First-principles data

We ran DFT-r2SCAN on NaInTa(PO₄)₃ in R3c and found that its zz component of the P electric-field-gradient tensor in its principal axis system is -3.75 ×10²¹ V/m² and its P-site field-gradient asymmetry parameter is 0.63. We ran DFT-r2SCAN on ordered ScHf₂.₅Zr₂.₅ in C2/m and found that its spectral reflectance R(λ) at 450 nm is 47 %, its spectral reflectance R(λ) at 550 nm is 52 %, its spectral reflectance R(λ) at 633 nm is 58 % and its spectral reflectance R(λ) at 650 nm is 59 %. When CaMg13 in Fm-3c is calculated with DFT-r2SCAN, the L* (CIELAB colour) is 94, the colour parameter a* is 0.00, the b* (CIELAB color) is 0.00 and the CIELAB chroma C* is 0.00. We ran DFT-r2SCAN on SrTaSbO6 in P-31c and found that its B is 87.3 GPa. When K₅AuBr₄ in C2/m is calculated with r2SCAN+rVV10, the ΔE_hull is 30 meV/atom, the E_coh is 3.04 eV/atom, the mass per unit volume is 3.37 g/cm³ and the formation energy per atom including spin-orbit coupling is -1.592 eV/atom. When NdAuSn in P6₃mc is calculated with DFT-r2SCAN, the bulk modulus K is 82 GPa. We ran DFT-r2SCAN on VRuRhPt in Pmmm and found that its average QTAIM charge of V is 1.31 e, its average QTAIM charge of Ru is -0.14 e, its average QTAIM charge of Rh is -0.34 e and its average QTAIM charge of Pt is -0.84 e. When MgIn₅Ga in P4/mmm is calculated with DFT-r2SCAN, the d_NN(In–Ga) is 2.94 Å and the d_NN(Mg–In) is 3.19 Å. We ran DFT-r2SCAN on Mg₂RhAu₄ in I4/mmm and found that its σ_abs/V for a small spherical nanoparticle in water at λ = 400–700 nm is 16 μm²/μm³ and its σ_abs/V for a small spherical nanoparticle in water at λ = 700–1350 nm is 4.6 μm²/μm³. We ran DFT-r2SCAN on Cr₂Rh₃ in I4/mmm and found that its worst-axis ρ_0λ is 15.4 ×10⁻¹⁶ Ω m². When Tl3USb3S8 in R-3m is calculated with DFT-HSE06, the calculated minimum vertical gap between the valence and conduction bands is 0.81 eV. When Rh6Sn4B in P63/mmc is calculated with DFT-r2SCAN, the average QTAIM charge of Rh is -0.50 e, the average QTAIM charge of Sn is 0.71 e and the average QTAIM charge of B is 0.17 e. We ran r2SCAN with spin–orbit coupling on Ba₃CdNb₂O₉ in P3̄m1 and found that its valence-band spin splitting is 0.00 meV, its linear-in-k valence-band spin-splitting parameter is 0.00 eV Å, its SOC-induced conduction-band spin splitting is 0.00 meV and its spin-splitting coefficient α for conduction electrons is 0.00 eV Å. We ran DFT-r2SCAN on Ba₂MgAl in Cmcm (remark: metallic, and in good metals electrons carry most of the heat) and found that its K/G is 1.62, its longitudinal acoustic velocity is 3.33 km/s, its transverse sound velocity is 1.94 km/s, its mean acoustic wave velocity is 2.15 km/s, its Debye temperature T_D is 192 K and its κ_ph,min is 0.36 W/mK. When SrPt4Ga6 in P-6m2 is calculated with DFT-r2SCAN, the elastic constant C11 is 179 GPa, the elastic constant C12 is 96.7 GPa, the elastic constant C13 is 118 GPa, the elastic constant C33 is 166 GPa and the elastic constant C44 is 50.0 GPa. When CsNdS₂ in R3̄m is calculated with r2SCAN+rVV10, the E(VB) − E(VB−1) is 0.00 eV. We ran r2SCAN shifted to the HSE06 gap on K3Cm(PO4)2 in P21/m and found that its E_onset (direct absorption, α = 1/μm) is 6.86 eV, its calculated E_onset − E_g is 0.16 eV, its E_onset (direct absorption, α = 10/μm) is 8.16 eV, its α_dir(589 nm) is 0.00 per μm and its photovoltaic efficiency limit of a 0.5 μm film from direct optical transitions is 0.0 %. When SrCa3Ag in Cm is calculated with DFT-r2SCAN, the d_NN(Ca–Ag) is 3.05 Å and the d_NN(Sr–Ag) is 3.30 Å. When yellow-phase RbSnI₃ in Pnma is calculated with r2SCAN+rVV10, the G-modulus is 7.9 GPa, the Young's modulus is 20.5 GPa, the Poisson coefficient is 0.30, the mass per unit volume is 4.71 g/cm³, the B is 16.7 GPa and the universal anisotropic index is 0.87. When InSn₃Te₄ in P4/mmm is calculated with r2SCAN+rVV10, the L* (CIELAB colour) is 86, the colour parameter a* is 3, the b* (CIELAB color) is 1 and the CIELAB chroma C* is 3. When Sc₂NiZn₁₆ in R3m is calculated with DFT-r2SCAN, the per-atom electron population of the occupied Sc(3d) states is 2.3, the band center ε_3d − E_F of occupied Sc states is -1.54 eV, the per-atom electron population of the occupied Ni(3d) states is 9.1, the band center ε_3d − E_F of occupied Ni states is -1.52 eV, the per-atom electron population of the occupied Zn(3d) states is 10 and the band center ε_3d − E_F of occupied Zn states is -7.78 eV. We ran r2SCAN+rVV10 on C₁₇H₁₃NO₂ in P2₁ and found that its zz component of the N electric-field-gradient tensor in its principal axis system is -9.25 ×10²¹ V/m², its N-site field-gradient asymmetry parameter is 0.24, its unsigned quadrupole coupling constant (QCC) of N is 4.57 MHz and its highest-frequency N NQR line is 3.70 MHz. When Ag₄BrCl₆ in Cm is calculated with r2SCAN+rVV10, the ΔH_f is -0.5 eV/atom. When Ni₇ZnAs₂ in I4/mmm is calculated with DFT-r2SCAN, the spectral reflectance R(λ) at 450 nm is 52 %, the spectral reflectance R(λ) at 550 nm is 60 %, the spectral reflectance R(λ) at 633 nm is 64 % and the spectral reflectance R(λ) at 650 nm is 64 %. We ran DFT-r2SCAN on LaCoPdGe₂ in I4̄m2 and found that its V/N is 19 Å³/atom. We ran DFT-r2SCAN on Fe₂CoSnC in Cmmm and found that its worst-axis ρ_0λ is 28.5 ×10⁻¹⁶ Ω m². We ran DFT-r2SCAN on MgHfZn17 in R3m and found that its average QTAIM charge of Mg is 1.59 e, its average QTAIM charge of Hf is 1.44 e and its average QTAIM charge of Zn is -0.18 e. When La6Ni2Pd in Immm is calculated with DFT-r2SCAN, the per-atom electron population of the occupied La(5d) states is 2.3, the band center ε_5d − E_F of occupied La states is -1.51 eV, the per-atom electron population of the occupied La(4f) states is 0.2, the band center ε_4f − E_F of occupied La states is -1.43 eV, the per-atom electron population of the occupied Ni(3d) states is 8.8 and the band center ε_3d − E_F of occupied Ni states is -2.11 eV. We ran DFT-r2SCAN on Sc₅ZrAg₄ in P4/mmm and found that its average QTAIM charge of Sc is 1.43 e, its average QTAIM charge of Zr is -0.95 e and its average QTAIM charge of Ag is -1.55 e. When Y₂MgPt₂ in P4/mbm is calculated with DFT-r2SCAN, the imaginary part of the dielectric constant due to interband transitions at 0.5 eV is 73, the imaginary part of the dielectric constant due to interband transitions at 0.75 eV is 46, the imaginary part of the dielectric constant due to interband transitions at 1 eV is 37, the imaginary part of the dielectric constant due to interband transitions at 1.25 eV is 31, the imaginary part of the dielectric constant due to interband transitions at 1.5 eV is 22 and the imaginary part of the dielectric constant due to interband transitions at 2 eV is 12. When Li3FeV(PO4)2F2 in P-1 is calculated with r2SCAN+U, the ΔE_hull is 29 meV/atom and the mass per unit volume is 3.33 g/cm³. We ran r2SCAN+rVV10 on Sn2SbSe6 in C2/m and found that its worst-axis ρ_0λ is 209 ×10⁻¹⁶ Ω m².